First-principles data

With HSE06, we obtain for InCd2AsS2 (Imm2, #44) a calculated band gap of 1.25 eV.